an N-Si2Ga dangling bond near the polar GaN/Si3N4 interfaces (1.3 Å into the amorphous Si3N4 from interface 1, the Ga face, (0001), of GaN against Si3N4, total charge 0, reaction: N-H + H′2 → N-H′ + HH′) was studied in HSE06 hybrid DFT (remark: one path at one site in one model; an end point may not be fully relaxed; more than one step, with one saddle converged; the path dips below its end; not checked against measurements), where its reverse barrier equals 1.23 eV. an O vacancy near the SiO2/strained-Si0.75Ge0.25(001) interface, strain set by Si (0.9 Å into the Si0.75Ge0.25 from interface 1, total charge 0, reaction: Si-Si + HF → Si-F + H-Si) was studied in r2SCAN meta-GGA (remark: one path at one site in one model; not checked against measurements), where its reverse barrier equals 2.40 eV.